Computed values

r2SCAN+D3(BJ) predicts that rhombohedral LiSc2TaO6 (No. 146) has a V/N of 11 Å³ per atom.
r2SCAN+D3(BJ)-ATM gives monoclinic SrCdH2O2F2 (No. 6) (using the CaCdH2O2F2 cell parameters) a low-frequency dielectric constant of 8.
BEEF-vdW predicts that rhombohedral Si2S3 (No. 166) has a V/N of 18 Å³ per atom.
LDA predicts that tetragonal GaBP2 (No. 115) has a ΔH_f of -0.2 eV per atom.
r²SCAN predicts that AgGaTe2 (R3m) (on the lattice of AgInTe2) (remark: without LO-TO splitting) has a highest Γ-point phonon frequency of 199 cm-1.
optB86b-vdW gives rhombohedral IrCuAl4 (No. 166) a ΔH_f of -0.5 eV per atom.
HSE06 gives trigonal Sr3Ti2ZrO9 (No. 164) a ΔH_f of -3.3 eV per atom.
r²SCAN predicts that tetragonal ordered TiPtGe0.5Si0.5 (No. 115) ((001) in-plane biaxial strain of -2.4%) has a strain perpendicular to the (001) plane of 2.992 %.
PBEsol predicts that tetragonal CsMg4P3 (No. 123) (remark: without LO-TO splitting) has a highest Γ-point phonon frequency of 355 cm-1.
rVV10 gives tetragonal La4Ga2N (No. 139) an electronic density of states near the Fermi level (within about 0.2 eV) of 0.787 states/eV per atom.
PBEsol gives In3P2 (P-3m1) a V/N of 23 Å³ per atom.
rVV10 gives trigonal ordered Zr0.5Ti0.5SeTe (No. 156) an electronic density of states near the Fermi level (within about 0.2 eV) of 0.381 states/eV per atom, a VRH shear modulus G of 19.49 GPa, a VRH Young's modulus of 48.68 GPa, an elastic tensor component C11 of 81.59 GPa, an elastic tensor component C12 of 20.70 GPa and an elastic tensor component C13 of 14.06 GPa.
optPBE-vdW gives orthorhombic Zr5In3 (No. 65) (using the Ti5In3 cell parameters) an electronic density of states near the Fermi level (within about 0.2 eV) of 0.781 states/eV per atom.
HSE06 predicts that tetragonal Mg6NiPtPd4 (No. 139) has a V/N of 15 Å³ per atom.
r2SCAN+SOC gives L11 PtCu an electronic density of states near the Fermi level (within about 0.2 eV) of 0.403 states/eV per atom and a ⟨v_F⟩ of 7.183 10⁵ m/s.
DD-r2SCANH+SOC predicts that trigonal Hf2TiS6 (No. 164) has a computed minimum direct band gap of 1.239 eV.
r²SCAN predicts that rhombohedral K2InBiI6 (No. 148) has an electron band mass of 0.31 m0.
rev-vdW-DF2 predicts that hexagonal BaGeSi (No. 187) has an electronic density of states near the Fermi level (within about 0.2 eV) of 0.454 states/eV per atom.
r²SCAN gives wurtzite BP (remark: doubtful) a low-frequency dielectric constant of 9. Measurements on BP (cubic, F-43m) find a static permittivity of 11 (298 K).
SevenNet-0 (machine-learned potential) predicts that rhombohedral Mg2RuGa3 (No. 166) has a ΔH_f of -0.4 eV per atom.
HSE06 gives trigonal BaTiV2O8 (No. 164) a lowest ω_opt(Γ) (< 0 if imaginary) of 38.53 cm-1.
B3LYP predicts that rhombohedral ordered PbHf0.5Ti0.5O3 (No. 146) has a computed band gap of 3.8 eV.
PBEsol predicts that tetragonal SrAl4 (No. 139) has a lattice parameter a of 4.406 Å, a c lattice constant of 11.21 Å, a density of 2.984 g/cc and an average nearest-neighbor distance of 2.779 Å. When it is measured, a = 4.45 Å (D1_3) and the density is 2.948 g/cm³ (X-ray density).
PBEsol gives hexagonal ordered Nb2In0.5Al0.5C (No. 187) an elastic tensor component C33 of 297.6 GPa, an elastic tensor component C44 of 129.2 GPa, a Voigt-Reuss-Hill Poisson ratio ν_VRH of 0.237, a longitudinal acoustic velocity (polycrystalline average) of 6.660 km/s, a polycrystalline shear wave velocity of 3.908 km/s and a Debye temperature derived from elastic moduli of 524.1 K.
PBEsol gives monoclinic Y2SnSe4 (No. 12) a lowest ω_opt(Γ) (< 0 if imaginary) of 50.99 cm-1.
HISS gives tetragonal LaPt2Al2 (No. 123) a V/N of 20 Å³ per atom.
PET-OMAD-S (machine-learned potential) gives monoclinic Mg2TaN3 (No. 15) a VRH shear modulus G of 71.43 GPa, a VRH Young's modulus of 185.1 GPa, a Voigt-Reuss-Hill Poisson ratio ν_VRH of 0.296, a longitudinal acoustic velocity (polycrystalline average) of 6.327 km/s, a polycrystalline shear wave velocity of 3.408 km/s and a Debye temperature derived from elastic moduli of 491.8 K.
PBEsol predicts that monoclinic BaCa3ZnTe5 (No. 8) has a ⟨d⟩ from the Zn site to its 6 NNs of 3.077 Å.
PBEsol predicts that orthorhombic ordered Ba0.25Sr0.5Ca0.25O (No. 65) ((001) in-plane biaxial strain of -2.4%) has a low-frequency dielectric constant of 23.
SevenNet-l3i5 (machine-learned potential) gives tetragonal YLu3Zn2In2 (No. 107) (remark: doubtful: it relaxed to a cell whose proportions differ from the given one's by over 8%) a bulk modulus B_0 of 61 GPa.
LDA gives cubic LiNi4Sb (No. 216) a V/N of 12 Å³ per atom.
r2SCAN+D3(BJ)-ATM predicts that Ag2CdI4 (P-42m) has a V/N of 37 Å³ per atom.